Computed values

Calculations on the (100) surface plane of PdCu8 (I4/mmm) (7.6 Å thick film) with r²SCAN yield a ⟨dNN⟩ of 2.482 Å, a film thickness (nucleus to nucleus) of 6.238 Å and a separation of the closest pair of atoms of 2.443 Å.
With HSE06, we obtain for pyrite-type SiN2 a theoretical maximum gap around the Fermi energy of 6.734 eV and a theoretical HOMO-LUMO energy gap ΔEHL of 6.734 eV.
Calculations on substitutional Se on the Te site (SeTe) in Mg2Cd2S3Te (P3m1) (1-in-4 replacement) with SevenNet-l3i5 (machine-learned potential) yield a substitution energy of -0.68 eV.
Calculations on substitutional Al on the Ni site (AlNi) in MnFeNi2 (P4/mmm) (1-in-16 replacement) with PBEsol yield a density of states N(E) averaged over approximately EF ± 0.4 eV of 1.026 states/eV per atom, a net spin magnetisation per cell of 0.000 Bohr magnetons and a largest local spin magnetic moment μ_spin of 2.757 Bohr magnetons.
Calculations on a (100) film of Fe4Ni5 (about 11 Å thick ({110} on the underlying cubic axes), with Mn for the outermost Fe) with HSE06 yield a net magnetization of 1.91 μB per atom.
Calculations on Cu2SiO3 (Cmc21) with HSE06 yield an enthalpy of formation of -1.59 eV atom⁻¹.
With HSE06, we obtain for the (110) surface plane of Y3NbRu4 (P4/mmm) (4.6 Å thick film) a density of states N(E) averaged over approximately EF ± 0.2 eV of 0.333 states/eV per atom.
Calculations on substitutional Ta on the Sc site (TaSc) in Sc2Pd8Te (P4/mmm) (1-in-6 replacement) with r2SCAN+SOC (remark: doubtful: it includes the strain energy of another functional's geometry) yield a substitution energy of 1.59 eV.
With HSE06, we obtain for the (11-20) surface of Sr2SbBr (R-3m) (4.7 Å film) a theoretical band gap of 1.72 eV.
With r2SCAN+D3(BJ), we obtain for a neutral Ag antisite on the Mg site (AgMg) (next to 4 Ag, 7 Mg and 3 Rh) in Mg6RhAg2 (P-3m1) (36-atom supercell, elemental reference states) (remark: doubtful: it includes the strain energy of another functional's geometry) an E_f of 0.81 eV.
With vdW-DF-C09, we obtain for substitutional As on the Se site (AsSe) (site 1 of 2) in BPSe4 (P222) (1-in-32 replacement) (remark: doubtful: it includes the strain energy of another functional's geometry) a substitution energy of 0.82 eV.
Calculations on Cr substituting for Zn in Zn2SiO4 (I-42d) (1 in 12) with HSE06 yield a unit-cell parameter a of 7.073 Å, a c lattice constant of 6.441 Å, an average bond length at the dopant site (4 nearest neighbors) of 2.026 Å and a change in average atomic volume of 0.747 %.